Simulation summary

(101) surface of α-cristobalite SiO2 with a single-silanol density of 4.9 nm⁻², surface O atom (bonded to Si, and to Ta of the adsorbate; 0.1 Å above the adsorbate-free surface's top heavy atom) beside the adsorbed product of the step O-Ta(NMe2)4* + NH3 → O-Ta(NH2)(NMe2)3* + HNMe2 (earlier: Ta(NMe2)5 binds at O-H and loses NMe2 as HNMe2), coverage 0.61 × 10¹⁴ cm⁻²
functional: HSE06 ΔSCF on r2SCAN+rVV10 geometries
remark: its lab check passed, but had no case like this; the product may have lower forms
core-level O 1s binding energy (from the vacuum level of the adsorbate-free surface, calibrated to one measured line): 536.40 eV
core-level O 1s binding-energy shift (relative to the substrate's own line): -1.55 eV

(001)-oriented monoclinic HfO2 after surface hydroxylation (7.6 × 10¹⁴ OH/cm² in bridging sites), surface O atom (bonded to 2 Hf, and to Al of the adsorbate; 0.6 Å below the adsorbate-free surface's top heavy atom) beside the adsorbed product of the step O-H* + AlMe2Cl → O-AlMeCl* + CH4, coverage 0.95 × 10¹⁴ cm⁻²
functional: PBEsol ΔSCF on r2SCAN+rVV10 geometries
remark: its lab check passed, but had no case like this; the product may have lower forms
core-level O 1s binding energy (from the vacuum level of the adsorbate-free surface, calibrated to one measured line): 535.34 eV
core-level O 1s binding-energy shift (relative to the substrate's own line): -0.06 eV